formula & symmetry & system & method & remark & result \\
\hline
beta-Si$_3$N$_4$ & - & B-for-Si substitution (B$_\text{Si}$), charge 0, Cs symmetry, local vibrational mode: the highest of 2, in a phonon gap & RPBE at r2SCAN's lattice & its lab check passed, but had no case like this & harmonic wavenumber for a supercell of 84 lattice sites with single-k-point sampling 822 cm⁻¹ \\
clean Si0.75Ge0.25(001)-2×1 & - & band of the antisymmetric Si-H stretch of SiH2 bonded to Si (one mode per cell) at the reacting site after the step Si2H6(g) → Si2H5* + H* (at the two atoms of one dimer (bare Si and bare Si)), computational cell 2.4 nm² in area & r2SCAN+rVV10 & the product may have lower forms & wave number (harmonic) 2217 cm⁻¹; Morse-estimated fundamental ν$_{01}$ 2139 cm⁻¹; vibrational wavenumber in the harmonic approximation with hydrogen exchanged for deuterium 1602 cm⁻¹ \\
AlN & - & vacancy-H pair (Vac$_\text{N}$–H$_\text{i}$), charge 0, Cs symmetry, local vibrational mode: the 2nd highest of 3, a bend or wag of H across its bonds to Al and Al & RPBE at r2SCAN's lattice & - & wave number within the harmonic approximation 1135 cm⁻¹ \\
α-Al2O3 & R-3c & La on Al's site next to interstitial O, charge +1, C1 symmetry, local vibrational mode: the only one, mainly a stretch of O-O & r²SCAN & its lab check passed, but had no case like this & wave number within the harmonic approximation 1133 cm⁻¹; ω$_{harm}$ (¹⁶O→¹⁸O at defect O) 1102 cm⁻¹; harmonic wavenumber ν̃ with oxygen-18 substituted for one oxygen-16 atom at a distance of 1.35 Å from the defect's oxygen 1104 cm⁻¹ \\
(001) face of silicon (2×1 structure, rest of the surface covered with H) & - & gain peak (mostly the antisymmetric stretch of H bonded to Ge and Si) in the infrared difference spectrum (after less before, reacting groups only, field normal to the surface, 20 cm-1 line width) of the step Cl* + H* → HCl(g) (with both atoms from the first of two neighbouring top atoms that aren't dimerised (SiH-Cl and GeH-H); each site atom also has an outer H), computational cell 2.4 nm² in area & r2SCAN+rVV10 & the product may have lower forms & wave number (harmonic) 1487 cm⁻¹ \\
molybdenite (MoS$_2$) & P6$_3$/mmc & O-Ta pair (O$_\text{S}$–Ta$_\text{Mo}$), 2H polytype, at the measured lattice, charge -1, Cs symmetry, local vibrational mode: the 2nd highest of 3 & PBEsol & may lie within the host's longitudinal optical band & wave number within the harmonic approximation 487 cm⁻¹ \\
baddeleyite-type HfO$_2$ & - & Mg-H pair (Mg$_\text{Hf}$–H$_\text{i}$), charge -1, C1 symmetry, local vibrational mode: the highest of 3, mainly a stretch of O-H & RPBE at r2SCAN's lattice & rough, as the stretch pulls hard on its neighbours & wave number within the harmonic approximation 2937 cm⁻¹ \\
amorphous SiO$_2$ with a surface OH density of 4.1 nm⁻² & - & band of the wag of CH2 bonded to C and N (2 modes per cell) at the reacting site after the step O-H* + O-Hf(NEtMe)3* → (O)2Hf(NEtMe)2* + HNEtMe (earlier: Hf(NEtMe)4 binds at O-H and loses NEtMe as HNEtMe), computational cell 1.5 nm² in area & rev-vdW-DF2 & such values missed their lab check in r2SCAN+rVV10; one small patch, and a learned potential made the glass; the product may have lower forms & harmonic vibrational frequency (intensity-weighted average) 1328 cm⁻¹ \\